Computed values

compound	system	functional	remark	log10 surface reaction rate constant (s⁻¹, from the adsorbed state, 300 °C)	log10 surface reaction rate constant (s⁻¹, from the adsorbed state, 400 °C)
OH-terminated α-cristobalite SiO2(101) with 4.9 OH nm⁻² as single silanols	reaction O-H* + SiMe2Cl2 → O-SiMe2Cl* + HCl (first ligand exchange), lateral cell size 1.63 nm²	transition-state theory on rev-vdW-DF2//r2SCAN+rVV10	r2SCAN+rVV10 missed its lab check on barriers	4.6	5.7